Calculated properties

formula, case, method, remark, "Cl 2p3/2 binding energy plus the adsorbate-free surface's work function, minus the 2p3/2 binding energy of Cl bonded to Ta in gaseous TaCl5 at 2.32 Å from its heavy neighbor [eV]"
bare Rh(111), "Cl atom (bonded to Ta, and to 2 Rh of the surface; one of 2 alike) of intact adsorbed TaCl5, coverage 1.01 per nm²", PBEsol ΔSCF on r²SCAN+rVV10 geometries, not checked against measurements, -1.48